First-principles data

[HISS] triiron aluminide (space group I4/mmm, No. 139), (100) face, 4.0 Å thin film: calculated bandgap = 0.00 eV [experimental value: bulk Fe3Al (Fm-3m): band gap = 0 eV (metallic, no gap)]
[r2SCAN] Heusler TiCo2Al (space group Fm-3m), Ge substituting for Al, 1 in 8: ΔE_sub = 0.25 eV
[PBEsol] Mn5Si3 (space group P63/mcm, No. 193): lattice parameter a = 6.661 Å, cell parameter along the c axis = 4.526 Å [experimental value: a = 6.898, c = 4.802 Å (hexagonal D8_8)]
[vdW-DF-cx] MgNbZn2 (space group P4/mmm, No. 123), neutral magnesium on the niobium site (Mg_Nb), supercell size: 32 atoms, reference: pure elements (remark: doubtful: it includes the strain energy of another functional's geometry): E_f = 0.39 eV
[PBEsol] Rh2Zn (space group I4/mmm), (001) surface, 21.9 Å film: workfunction = 5.23 eV
[HSE06] Al2Sc3Zn9 (space group C2/m, No. 12): DOS within ~0.4 eV of E_F = 0.334 states/eV per atom
[r²SCAN+D3(BJ)] ScPdCuSn (space group F-43m), neutral Pd-on-Cu antisite, 32-atom cell: DOS within ~0.4 eV of E_F = 0.358 states/eV per atom
[MS-PBEl] TaCoNi2 (space group I-4m2), (100) surface, 3.6 Å film (remark: doubtful: it includes the strain energy of another functional's geometry): surface energy per unit area = 2.90 J m⁻²